First-principles data

We ran r²SCAN+rVV10 with HSE06 band edges on a substitutional Mg impurity at the Na site (MgNa) in Na₃DyCl₆ (space group P2₁/c, monoclinic) (site 2a: 0 0 0) (remark: further charges may be stable; 4f levels left out) and found that its transition level above valence band (+1/0) is 5.36 eV and its transition level below conduction band (+1/0) is 1.41 eV.
When La on Sr's site in SrY2O4 (space group Pnma) (in the growth that favours it most) is calculated with r²SCAN with HSE06 band edges (remark: further charges may be stable), the formation energy with Fermi level at valence band top (charge +1) is -4.08 eV and the formation energy with Fermi level at valence band top (charge -1) is 6.08 eV.